Computed values

Formula	Case	Method	Remark	Integrated s spin density within the atom's PAW sphere [electrons]	p contribution to the atom's net spin in its projector augmented-wave (PAW) sphere [electrons]
amorphous InGaZnO4 of low density (5.24 g/cm³)	O atom (neighbours Ga at 1.89 Å (which has 4 O), Zn at 2.05 Å (4 O), In at 2.15 Å (5 O), In at 2.33 Å (4 O); 3.13 Å from the defect) at an O vacancy (charge +1; the missing O was bonded to 2 In and 2 Zn; nearest metals In at 1.8 Å, In at 2.1 Å, Zn at 2.2 Å, Zn at 2.3 Å and Ga at 3.4 Å)	HSE06 on r2SCAN geometries	a learned potential made the glass; this form is never the stable one in HSE06	0.005	0.046